Simulation summary

- Ti₂CoCu (No. 123), +2.25% [100]/[001] shear strain: BLYP density of states within about 0.2 eV of the Fermi energy 1.295 states/eV per atom, electron spin polarization in an energy window around EF -1.51 %
- Cu3PSb (Pmm2): WC (remark: doubtful) density of states within about 0.2 eV of the Fermi energy 0.345 states/eV per atom